ordered In$_{0.625}$Al$_{0.125}$Ga$_{0.25}$Te (C2) by DFT (r2SCAN) (remark: doubtful: the gap is so narrow that the bands may be crossed or inverted) -> calculated band gap 0.04 eV